Calculated properties

acidic Ga–O hydrolysis (cluster: Ga(OH)2(H2O)-OGa(OH)2(H2O), model for: Ga2O3, etchant: aq. H3O⁺), 1 M etchant, +3 explicit H2O, hydrolytic cleavage / ωB97M-V/C-PCM//B3LYP-D4 (remark: this method missed its lab check; the metal has fewer neighbors than in many solids, so may react far more easily than its film; the metal may hold too few waters; ωB97M-V's barriers on metals are below measured ones; forms with a further bridge, which can be much lower, were left out) / Gibbs free energy barrier at 25 °C (largest rise from the reactants or any preceding minimum) 52.6 kJ mol⁻¹ / base-10 logarithm of the per-bond Eyring rate in s⁻¹ at 25 °C and an etchant concentration of 1 mol L⁻¹ 3.6
attack of HF2⁻(aq) that breaks the Ti–O bond of TiF3-OSi(OH)3 (a cluster representing titanium silicate), 3 added explicit waters, c(etchant) = 1 mol/L, via initial addition of the new group to the metal / r2SCAN-D4/SMD//B3LYP-D4 (remark: this method missed its lab check; the metal has fewer neighbors than in many solids, so may react far more easily than its film; the metal may hold too few waters; ωB97M-V's barriers on metals are below measured ones; forms with a further bridge, which can be much lower, were left out) / Gibbs free energy barrier at 25 °C (largest rise from the reactants or any preceding minimum) 32.5 kJ mol⁻¹ / base-10 logarithm of the per-bond Eyring rate in s⁻¹ at 25 °C and an etchant concentration of 1 mol L⁻¹ 7.1
wet-etch step in which aqueous OH⁻ breaks the In-As bond of the InAs cluster model In(OH)2(H2O)-AsH2, +6 explicit H2O, [etchant] = 1 mol/L, alternative to the lowest-barrier path, hydrolytic / r2SCAN-D4/SMD//B3LYP-D4 (remark: this method missed its lab check; the vibrations don't confirm a saddle; the metal has fewer neighbors than in many solids, so may react far more easily than its film; the metal may hold too few waters; ωB97M-V's barriers on metals are below measured ones) / Gibbs free energy barrier at 25 °C (largest rise from the reactants or any preceding minimum) 110.6 kJ mol⁻¹
acidic Si–Ge hydrolysis (cluster: SiH3-GeH3, model for: SiGe, etchant: aq. H3O⁺), 3 additional explicit water molecules, 1 M etchant, direct pathway without adduct formation / PBE0-D3(BJ)/SMD//B3LYP-D4 (remark: this method missed its lab check; probably too high, as the hydronium must stay beside the bond; ωB97M-V's barriers for Ge and SiGe are far above those from measured etch rates) / Gibbs free energy barrier at 25 °C (largest rise from the reactants or any preceding minimum) 155.6 kJ mol⁻¹ / base-10 logarithm of the per-bond Eyring rate in s⁻¹ at 25 °C and an etchant concentration of 1 mol L⁻¹ -14.5
the aqueous cleavage of the Si-C bond of Si(OH)F2-CH3 (a cluster model of a low-k organosilicate) by two HF, 3 further explicit waters, etchant at 1 mol/L, its parts already together, an alternative to the lowest path found, associative path / LC-ωPBE-D3(BJ)/SMD//B3LYP-D4 (remark: this method missed its lab check) / Gibbs free energy barrier at 25 °C (largest rise from the reactants or any preceding minimum) 150.6 kJ mol⁻¹
the aqueous cleavage of the Si-N bond of Si(NH2)(OH)2-N(SiH3)2 (a cluster model of silicon nitride) by F⁻ with NH4⁺, 3 further explicit waters, etchant at 1 mol/L, its parts already together, associative path / PBE0-D3(BJ)/SMD//B3LYP-D4 (remark: this method missed its lab check; ωB97M-V's Si-N barriers are far below those from measured etch rates) / Gibbs free energy barrier at 25 °C (largest rise from the reactants or any preceding minimum) 47.4 kJ mol⁻¹ / lg(k/s⁻¹) per bond from Eyring theory at 25 °C and c(preassociated etchant) = 1 mol/L 4.5
water attack that cleaves the Zr–N bond of the oxidized zirconium nitride surface model Zr(OH)3-NHZr(OH)3 in an aqueous medium, pure-water hydrolysis, 3 explicit water molecules added / ωB97M-V/SMD//B3LYP-D4 (remark: this method missed its lab check; rough, as its top isn't a saddle; the metal has fewer neighbors than in many solids, so may react far more easily than its film; the metal may hold too few waters; ωB97M-V's barriers on metals are below measured ones; forms with a further bridge, which can be much lower, were left out) / Gibbs free energy barrier at 25 °C (largest rise from the reactants or any preceding minimum) 54.2 kJ mol⁻¹ / log₁₀(k_TST/s⁻¹) per bond (pure H₂O, 25 °C) 3.3
F⁻-induced Si-Ge bond rupture with NH4⁺ present in the SiH(GeH3)2-GeH3 cluster model of SiGe in aqueous media, associative mechanism, 3 additional explicit waters, preformed etchant complex at 1 mol/L / ωB97M-V/C-PCM//B3LYP-D4 (remark: this method missed its lab check; ωB97M-V's barriers for Ge and SiGe are far above those from measured etch rates) / Gibbs free energy barrier at 25 °C (largest rise from the reactants or any preceding minimum) 89.6 kJ mol⁻¹ / lg(k/s⁻¹) per bond from Eyring theory at 25 °C and c(preassociated etchant) = 1 mol/L -2.9
aqueous cleavage of the Si-H bond of SiH2(CH3)-H (a cluster model of hydrogen-rich SiC or SiCO) by HF, 3 additional explicit water molecules, 1 M etchant, direct pathway without adduct formation / DLPNO-CCSD(T)/CBS//B3LYP-D4 plus ωB97M-V/SMD solvation (remark: this method missed its lab check) / Gibbs free energy barrier at 25 °C (largest rise from the reactants or any preceding minimum) 110.2 kJ mol⁻¹ / base-10 logarithm of the per-bond Eyring rate in s⁻¹ at 25 °C and an etchant concentration of 1 mol L⁻¹ -6.5
the aqueous cleavage of the Si-O bond of Si(NH2)2(OH)-OSiH3 (a cluster model of silicon oxynitride) by OH⁻ with N(CH3)4⁺, 3 further explicit waters, etchant at 1 mol/L, its parts already together, associative path / ωB97M-V/C-PCM//B3LYP-D4 (remark: this method missed its lab check) / Gibbs free energy barrier at 25 °C (largest rise from the reactants or any preceding minimum) 43.5 kJ mol⁻¹ / lg(k/s⁻¹) per bond from Eyring theory at 25 °C and c(preassociated etchant) = 1 mol/L 5.2
HF-mediated Si–N bond scission in the SiCN model cluster SiF3-NHSi(CH3)3 in water, with 3 extra explicit water molecules and 1 M etchant, via an associative route / PBE0-D3(BJ)/SMD//B3LYP-D4 (remark: this method missed its lab check; ωB97M-V's Si-N barriers are far below those from measured etch rates) / Gibbs free energy barrier at 25 °C (largest rise from the reactants or any preceding minimum) 62.3 kJ mol⁻¹ / base-10 logarithm of the per-bond Eyring rate in s⁻¹ at 25 °C and an etchant concentration of 1 mol L⁻¹ 1.9
the aqueous cleavage of the Si-Ge bond of SiH2(GeH3)-GeH3 (a cluster model of SiGe) by OH⁻, 1 further explicit water, etchant at 1 mol/L, associative path / ωB97M-V/C-PCM//B3LYP-D4 (remark: this method missed its lab check; with so few waters the barrier may be far off; ωB97M-V's barriers for Ge and SiGe are far above those from measured etch rates) / Gibbs free energy barrier at 25 °C (largest rise from the reactants or any preceding minimum) 31.7 kJ mol⁻¹ / base-10 logarithm of the per-bond Eyring rate in s⁻¹ at 25 °C and an etchant concentration of 1 mol L⁻¹ 7.2
the aqueous oxidation of the Si-H bond of SiF3-H by ClO⁻, 3 further explicit waters, etchant at 1 mol/L, an alternative to the lowest path found, multistep oxidation / PBE0-D3(BJ)/SMD//B3LYP-D4 (remark: this method missed its lab check; rough, as a constrained structure stands in for a saddle; only the oxidant's O transfer was searched, and its Cl transfer may be much faster) / Gibbs free energy barrier at 25 °C (largest rise from the reactants or any preceding minimum) 42.9 kJ mol⁻¹
the aqueous cleavage of the Si-Br bond of Si(SiH3)3-Br (a cluster model of silicon after a halogen's etch) by water, no further explicit waters, etchant at 1 mol/L, direct path with no adduct / LC-ωPBE-D3(BJ)/SMD//B3LYP-D4 (remark: this method missed its lab check; rough, as its top isn't a saddle) / Gibbs free energy barrier at 25 °C (largest rise from the reactants or any preceding minimum) 112.7 kJ mol⁻¹ / log₁₀(k_TST/s⁻¹) per bond (pure H₂O, 25 °C) -7.0
the aqueous cleavage of the Hf-O bond of Hf(OH)3-OZr(OH)3 (a cluster model of doped or mixed HfO2) by water, 3 further explicit waters, in pure water, hydrolysis / PBE0-D3(BJ)/SMD//B3LYP-D4 (remark: this method missed its lab check; the metal has fewer neighbors than in many solids, so may react far more easily than its film; the metal may hold too few waters; ωB97M-V's barriers on metals are below measured ones; forms with a further bridge, which can be much lower, were left out) / Gibbs free energy barrier at 25 °C (largest rise from the reactants or any preceding minimum) 47.6 kJ mol⁻¹ / log₁₀(k_TST/s⁻¹) per bond (pure H₂O, 25 °C) 4.5
the aqueous cleavage of the Si-Ge bond of SiH2(GeH3)-GeH3 (a cluster model of SiGe) by F⁻, 6 further explicit waters, etchant at 1 mol/L, associative path / r2SCAN-D4/SMD//B3LYP-D4 (remark: this method missed its lab check; ωB97M-V's barriers for Ge and SiGe are far above those from measured etch rates) / Gibbs free energy barrier at 25 °C (largest rise from the reactants or any preceding minimum) 76.5 kJ mol⁻¹ / base-10 logarithm of the per-bond Eyring rate in s⁻¹ at 25 °C and an etchant concentration of 1 mol L⁻¹ -0.6
the aqueous cleavage of the Hf-O bond of Hf(OH)2F-OHf(OH)3 (a cluster model of HfO2) by H3PO4, 3 further explicit waters, etchant at 1 mol/L, a path on which the metal first binds the new group / PBE0-D3(BJ)/SMD//B3LYP-D4 (remark: this method missed its lab check; the metal has fewer neighbors than in many solids, so may react far more easily than its film; the metal may hold too few waters; ωB97M-V's barriers on metals are below measured ones; forms with a further bridge, which can be much lower, were left out) / Gibbs free energy barrier at 25 °C (largest rise from the reactants or any preceding minimum) 43.8 kJ mol⁻¹ / base-10 logarithm of the per-bond Eyring rate in s⁻¹ at 25 °C and an etchant concentration of 1 mol L⁻¹ 5.1
reaction of the silicon oxynitride model cluster Si(NH2)3-OSiH3 with aqueous H2PO4⁻ to break the Si–O bond, with 3 extra explicit water molecules and 1 M etchant, via an associative route / ωB97M-V/C-PCM//B3LYP-D4 (remark: this method missed its lab check; probably overstates the barrier, as another protonated group would leave first) / Gibbs free energy barrier at 25 °C (largest rise from the reactants or any preceding minimum) 94.8 kJ mol⁻¹ / base-10 logarithm of the per-bond Eyring rate in s⁻¹ at 25 °C and an etchant concentration of 1 mol L⁻¹ -3.8
neutral aqueous hydrolysis of TaO(OH)2–OTaO(OH)2 (a cluster mimicking Ta2O5) at the Ta–O bond, 1 additional explicit water molecule(s), neat water, hydrolysis pathway / LC-ωPBE-D3(BJ)/SMD//B3LYP-D4 (remark: this method missed its lab check; rough, as its top isn't a saddle; the metal has fewer neighbors than in many solids, so may react far more easily than its film; the metal may hold too few waters; ωB97M-V's barriers on metals are below measured ones; forms with a further bridge, which can be much lower, were left out) / Gibbs free energy barrier at 25 °C (largest rise from the reactants or any preceding minimum) 58.0 kJ mol⁻¹ / log₁₀(k_TST/s⁻¹) per bond (pure H₂O, 25 °C) 2.6
Ge-Ge bond oxidation of Ge(GeH3)3-GeH3 (germanium cluster model) by H2O2 with F⁻ in aqueous solution, 3 more explicit waters, c(etchant) = 1 mol/L, etchant preassembled, oxidation in one step / PBE0-D3(BJ)/SMD//B3LYP-D4 (remark: this method missed its lab check; ωB97M-V's barriers for Ge and SiGe are far above those from measured etch rates) / Gibbs free energy barrier at 25 °C (largest rise from the reactants or any preceding minimum) 150.7 kJ mol⁻¹ / lg(k/s⁻¹) per bond from Eyring theory at 25 °C and c(preassociated etchant) = 1 mol/L -13.6
aqueous-phase oxidation of InCl2(H2O)-AsH2 (a model cluster for InAs) with H2O2 at the In-As bond, 3 additional H2O treated explicitly, etchant at 1 mol dm⁻³, oxidation in one elementary step as an alternative to the lowest route found / r2SCAN-D4/SMD//B3LYP-D4 (remark: this method missed its lab check; a closed shell was kept, though an open one is lower; the metal has fewer neighbors than in many solids, so may react far more easily than its film; the metal may hold too few waters; ωB97M-V's barriers on metals are below measured ones) / Gibbs free energy barrier at 25 °C (largest rise from the reactants or any preceding minimum) 49.5 kJ mol⁻¹
H3O⁺-assisted cleavage of the Si–N bond of Si(NHSiH3)2F-NHSiH3 (a Si3N4 model cluster) by H3PO4 in water, 3 more waters included explicitly, 1 mol dm⁻³ etchant with its components already associated, proceeds associatively, not by the lowest path found / r2SCAN-D4/SMD//B3LYP-D4 (remark: this method missed its lab check; ωB97M-V's Si-N barriers are far below those from measured etch rates) / Gibbs free energy barrier at 25 °C (largest rise from the reactants or any preceding minimum) 46.6 kJ mol⁻¹
wet-etch step in which H3PO4 and H3O⁺ in water jointly break the Si-O bond of the SiO2 cluster model Si(OSiH3)2(OH)-OH, associative mechanism, 3 additional explicit waters, preformed etchant complex at 1 mol/L / LC-ωPBE-D3(BJ)/SMD//B3LYP-D4 (remark: this method missed its lab check) / Gibbs free energy barrier at 25 °C (largest rise from the reactants or any preceding minimum) 69.2 kJ mol⁻¹ / lg(k/s⁻¹) per bond from Eyring theory at 25 °C and c(preassociated etchant) = 1 mol/L 0.7
Si–O bond cleavage in Si(OH)3-OGa(OH)2(H2O) (gallium silicate cluster model) by HF in aqueous solution, 3 additional explicit H₂O, etchant at 1 mol L⁻¹, alternative pathway (associative) rather than the lowest found / PBE0-D3(BJ)/SMD//B3LYP-D4 (remark: this method missed its lab check; the metal has fewer neighbors than in many solids, so may react far more easily than its film; the metal may hold too few waters; forms with a further bridge, which can be much lower, were left out) / Gibbs free energy barrier at 25 °C (largest rise from the reactants or any preceding minimum) 57.6 kJ mol⁻¹
breaking of Si-C in SiH-CH2 at a Si4(CH2)6 cage corner, with H on all other corners, by HF2⁻ in water, as a cluster model of SiC, 3 additional explicit water molecules, 1 M etchant, direct pathway without adduct formation / ωB97M-V/C-PCM//B3LYP-D4 (remark: this method missed its lab check) / Gibbs free energy barrier at 25 °C (largest rise from the reactants or any preceding minimum) 169.9 kJ mol⁻¹ / base-10 logarithm of the per-bond Eyring rate in s⁻¹ at 25 °C and an etchant concentration of 1 mol L⁻¹ -17.0
HCl-mediated Mo–O bond scission in the MoO3 model cluster MoO2(OH)-OMoO2OH in water, reactants plus 3 explicit H2O, preformed etchant complex conc. 1 M, incoming group attaches to the metal first / ωB97M-V/C-PCM//B3LYP-D4 (remark: this method missed its lab check; the metal has fewer neighbors than in many solids, so may react far more easily than its film; the metal may hold too few waters; ωB97M-V's barriers on metals are below measured ones; forms with a further bridge, which can be much lower, were left out) / Gibbs free energy barrier at 25 °C (largest rise from the reactants or any preceding minimum) 30.6 kJ mol⁻¹ / lg(k/s⁻¹) per bond from Eyring theory at 25 °C and c(preassociated etchant) = 1 mol/L 7.4
aqueous cleavage of the Si-C bond of Si(OH)F2-CH2SiH3 (a cluster model of SiC or SiCO) by OH⁻ with N(CH3)4⁺, associative mechanism, 3 additional explicit waters, preformed etchant complex at 1 mol/L / ωB97M-V/C-PCM//B3LYP-D4 (remark: this method missed its lab check) / Gibbs free energy barrier at 25 °C (largest rise from the reactants or any preceding minimum) 129.6 kJ mol⁻¹ / lg(k/s⁻¹) per bond from Eyring theory at 25 °C and c(preassociated etchant) = 1 mol/L -9.9
rupture of the silicon-silicon bond in SiH(OSiH3)(SiH3)-SiH3 (a molecular model of native oxide on Si) on attack by the HF2⁻ ion in water, with 3 extra explicit water molecules and 1 M etchant, via an associative route / PBE0-D3(BJ)/SMD//B3LYP-D4 (remark: this method missed its lab check) / Gibbs free energy barrier at 25 °C (largest rise from the reactants or any preceding minimum) 80.2 kJ mol⁻¹ / base-10 logarithm of the per-bond Eyring rate in s⁻¹ at 25 °C and an etchant concentration of 1 mol L⁻¹ -1.3
hydrolysis by water of the Si-Si bond of SiH3-SiH3 in aqueous solution (cluster model of silicon), +2 explicit H2O, pure H2O, direct, no adduct / r2SCAN-D4/SMD//B3LYP-D4 (remark: this method missed its lab check) / Gibbs free energy barrier at 25 °C (largest rise from the reactants or any preceding minimum) 138.5 kJ mol⁻¹ / log₁₀(k_TST/s⁻¹) per bond (pure H₂O, 25 °C) -11.5
Si–O bond-breaking reaction of the HF2⁻ anion with the gallium silicate cluster Si(OH)3-OGa(OH)2(H2O) in water, with 3 extra explicit solvent waters and 1 molar etchant, a second alternative (associative) to the lowest-lying pathway found / LC-ωPBE-D3(BJ)/SMD//B3LYP-D4 (remark: this method missed its lab check; the metal has fewer neighbors than in many solids, so may react far more easily than its film; the metal may hold too few waters; forms with a further bridge, which can be much lower, were left out) / Gibbs free energy barrier at 25 °C (largest rise from the reactants or any preceding minimum) 53.1 kJ mol⁻¹
aqueous-phase oxidation of Si(GeH3)(OH)2-GeH3 (a model cluster for SiGe) with H2O2 at the Si-Ge bond, etchant 1 mol/L, concerted oxidation, no added explicit water molecules / PBE0-D3(BJ)/SMD//B3LYP-D4 (remark: this method missed its lab check; ωB97M-V's barriers for Ge and SiGe are far above those from measured etch rates) / Gibbs free energy barrier at 25 °C (largest rise from the reactants or any preceding minimum) 111.7 kJ mol⁻¹ / base-10 logarithm of the per-bond Eyring rate in s⁻¹ at 25 °C and an etchant concentration of 1 mol L⁻¹ -6.8
the aqueous cleavage of the Ge-Ge bond of Ge(GeH3)(OH)2-GeH3 (a cluster model of germanium) by water, 4 further explicit waters, in pure water, associative path / LC-ωPBE-D3(BJ)/SMD//B3LYP-D4 (remark: this method missed its lab check; ωB97M-V's barriers for Ge and SiGe are far above those from measured etch rates) / Gibbs free energy barrier at 25 °C (largest rise from the reactants or any preceding minimum) 152.1 kJ mol⁻¹ / log₁₀(k_TST/s⁻¹) per bond (pure H₂O, 25 °C) -13.8